1. titanium niobium aluminum carbide (TiNb5Al2C4) (P3m1, No. 156): r2SCAN N(E) within ~0.4 eV of E_F 0.304 states/eV per atom
2. hafnium zirconium nitride (HfZr5N6) (P-6m2, No. 187): r²SCAN-L N(E) within ~0.4 eV of E_F 0.278 states/eV per atom
3. Fe-Pd-Zn-Ag compound Fe4Pd6ZnAg (I4/mmm, No. 139): PBEsol+SOC N(E) within ~0.4 eV of E_F 0.722 states/eV per atom, largest on-site spin moment 3.011 Bohr magnetons, magnitude of the largest atomic orbital magnetic moment 0.074 Bohr magnetons
4. Ti2Ga3B (Imm2): r²SCAN+D3(BJ) N(E) within ~0.4 eV of E_F 0.299 states/eV per atom